Q: What does scalar-relativistic r²SCAN give for an isolated pair of neutral Al and Zr atoms (lowest electronic state found, classical scattering by the repulsive part of the potential, Al striking Zr at rest, by laboratory energy) (remark: not checked against measurements)?
A: The nuclear stopping cross section (at 130 eV) is 175 eV Å², the nuclear stopping cross section (at 389 eV) is 298 eV Å², the nuclear stopping cross section (at 1296 eV) is 474 eV Å² and the nuclear stopping cross section (at 3887 eV) is 668 eV Å².

Task: estimate the scalar-relativistic r²SCAN result for the isolated neutral He–Be diatomic system (lowest electronic state obtained, classical binary collision, repulsive part of the potential only, helium on beryllium at rest, incident energy in the lab frame) (remark: not checked against measurements).
Answer: nuclear stopping cross section (at 144 eV) 33.5 eV Å², nuclear stopping cross section (at 433 eV) 34.5 eV Å² and nuclear stopping cross section (at 1444 eV) 25.9 eV Å²

Task: estimate the scalar-relativistic r²SCAN result for the isolated neutral Ar–W diatomic system (lowest electronic state obtained, classical binary collision, repulsive part of the potential only, argon on tungsten at rest, incident energy in the lab frame) (remark: not checked against measurements).
Answer: nuclear stopping cross section (at 122 eV) 153 eV Å², nuclear stopping cross section (at 365 eV) 281 eV Å², nuclear stopping cross section (at 1217 eV) 502 eV Å² and nuclear stopping cross section (at 3652 eV) 777 eV Å²

Task: estimate the scalar-relativistic r²SCAN result for an isolated pair of neutral Rh and Ta atoms (lowest electronic state found, classical scattering by the repulsive part of the potential, Ta striking Rh at rest, by laboratory energy) (remark: not checked against measurements).
Answer: nuclear stopping cross section (at 276 eV) 599 eV Å², nuclear stopping cross section (at 828 eV) 1230 eV Å², nuclear stopping cross section (at 2758 eV) 2460 eV Å² and nuclear stopping cross section (at 8275 eV) 4180 eV Å²

Q: What does scalar-relativistic r²SCAN give for the isolated neutral Pd–Bi diatomic system (lowest electronic state obtained, classical binary collision, repulsive part of the potential only, bismuth on palladium at rest, incident energy in the lab frame) (remark: not checked against measurements)?
A: The nuclear stopping cross section (at 296 eV) is 764 eV Å², the nuclear stopping cross section (at 889 eV) is 1520 eV Å², the nuclear stopping cross section (at 2964 eV) is 2920 eV Å² and the nuclear stopping cross section (at 8891 eV) is 4920 eV Å².

Q: What does scalar-relativistic r²SCAN give for the isolated neutral P–Hf diatomic system (lowest electronic state obtained, classical binary collision, repulsive part of the potential only, hafnium on phosphorus at rest, incident energy in the lab frame) (remark: not checked against measurements)?
A: The nuclear stopping cross section (at 676 eV) is 675 eV Å², the nuclear stopping cross section (at 2029 eV) is 1250 eV Å², the nuclear stopping cross section (at 6763 eV) is 2160 eV Å² and the nuclear stopping cross section (at 20288 eV) is 3320 eV Å².

Q: What does scalar-relativistic r²SCAN give for an isolated pair of neutral Ca and Cr atoms (lowest electronic state found, classical scattering by the repulsive part of the potential, Cr striking Ca at rest, by laboratory energy) (remark: not checked against measurements)?
A: The nuclear stopping cross section (at 230 eV) is 355 eV Å², the nuclear stopping cross section (at 689 eV) is 623 eV Å², the nuclear stopping cross section (at 2297 eV) is 1090 eV Å² and the nuclear stopping cross section (at 6892 eV) is 1550 eV Å².

Q: What does scalar-relativistic r²SCAN give for the isolated neutral Na–In diatomic system (lowest electronic state obtained, classical binary collision, repulsive part of the potential only, indium on sodium at rest, incident energy in the lab frame) (remark: not checked against measurements)?
A: The nuclear stopping cross section (at 599 eV) is 598 eV Å², the nuclear stopping cross section (at 1798 eV) is 1070 eV Å², the nuclear stopping cross section (at 5994 eV) is 1740 eV Å² and the nuclear stopping cross section (at 17983 eV) is 2480 eV Å².